crystal, space group, case, method, remark, result
Rh3In, I4/mmm, -, PET-OMat-S (machine-learned potential), -, energy of formation -0.15 eV per atom
TaVPt6, "P4/mmm, no. 123", "Hf_V defect, 1/4 substitution", PBEsol+DMFT, -, largest lasting moment of a d shell in the paramagnet 2.449 μB; largest instantaneous moment of a d shell 2.784 μB
LaIr2PdAl4, "R-3m, no. 166", "(10-10) face, d_slab = 6.1 Å", DFT-r2SCAN, -, surface energy 1.63 J/m²
Pd3Au2AgSn6, "C2/m, no. 12", "(100) face, d_slab = 6.6 Å", DFT-r2SCAN, -, work function 4.54 eV
Cu3Au-type HfIr3, -, -, DFT-r2SCAN, -, density of states within about 0.4 eV of the Fermi level 0.704 states/eV per atom; shear modulus (Hill average) 169.6 GPa; Young's modulus (Hill average) 429.2 GPa; elastic constant C11 453.8 GPa; elastic constant C12 229.8 GPa; elastic constant C44 224.1 GPa
CaCu3Ir4O12, "Im-3, no. 204", "Fe_Cu defect, 1/6 substitution", r2SCAN+rVV10, -, spin polarisation near the Fermi level 38.86 %; net spin moment of the cell 1.102 μB; largest spin moment on one atom 2.619 μB
CdIn2O4, "I41/amd, no. 141", -, DFT-r2SCAN, -, lattice constant a 6.506 Å; lattice constant c 9.200 Å
Pb2HfRuO6, "I4/m, no. 87", "(100) face, d_slab = 11.3 Å", DFT-r2SCAN, doubtful: the cell may not be fully relaxed, density of states within about 0.2 eV of the Fermi level 0.172 states/eV per atom; spin polarisation near the Fermi level -99.99 %
V8Co, I4/mmm, "(110) surface, 18.5 Å film", DFT-PBEsol, -, work function 4.92 eV
Mg2Zn3CdSe4Te2, Cm, -, DFT (LDA), -, volume 25.6 Å³ per atom
Hf2IrPd, "Cmcm, no. 63", "(001) face, d_slab = 8.6 Å", DFT-HSE06, doubtful: it includes the strain energy of another functional's geometry, surface energy 1.89 J/m²
Sc4As2SeS, "P2/m, no. 10", "neutral V_As defect (site 1 of 2), 32-atom host supercell", BEEF-vdW, -, density of states within about 0.4 eV of the Fermi level 0.481 states/eV per atom
Cs2BaI4, "C2/m, no. 12", -, DFT (LDA), -, theoretical widest gap near the Fermi level 3.230 eV; theoretical gap between filled and empty levels 3.230 eV
KScSeTe, "R3m, no. 160", "neutral Sc_K defect, relative to the pure elements, supercell of 28 atoms", MS1, doubtful: it includes the strain energy of another functional's geometry, defect formation energy 2.00 eV
IrPdGe2, "Pmn21, no. 31", "neutral B_i defect, 32-atom host supercell", DFT-PBEsol, -, density of states within about 0.4 eV of the Fermi level 0.291 states/eV per atom
CsRbHgSn, "Amm2, no. 38", "neutral Cs_Rb defect, relative to the pure elements, supercell of 32 atoms", DFT (LDA), doubtful: it includes the strain energy of another functional's geometry, defect formation energy -0.15 eV
CaAuCuGe2, "I-4m2, no. 119", "(100) face, d_slab = 8.5 Å", DFT-r2SCAN, -, surface energy 0.97 J/m²
InAl3P2As2, "Cm, no. 8", "(010) face, d_slab = 4.0 Å", PET-MAD-S 1.6 (machine-learned potential), -, surface energy 0.67 J/m²
Hf2ZrSiC4, "P3m1, no. 156", "(11-20) face, d_slab = 7.0 Å", DFT-PBEsol, -, surface energy 1.82 J/m²
ZrSe5, "Cmcm, no. 63", "two-dimensional (2D) nanosheet, 1 ML", r2SCAN+D3(BJ), -, energy of formation -0.73 eV per atom
NbRh, "P4/mmm, no. 123", "Sb_Rh defect, 1/16 substitution", SOGGA, doubtful: it includes the strain energy of another functional's geometry, substitution energy -0.09 eV
TiWNi2Si2, "P21/m, no. 11", "(010) face, d_slab = 9.0 Å", DFT-HSE06, -, theoretical band gap 0.00 eV
WCr4Ga, "F-43m, no. 216", "Cu_Cr defect, 1/16 substitution", rev-vdW-DF2, -, density of states within about 0.4 eV of the Fermi level 0.759 states/eV per atom
orthorhombic SiSe2, "Ibam, no. 72", "vanadium incorporated on the silicon sublattice, 1/12 substitution", rVV10, -, substitution energy -0.25 eV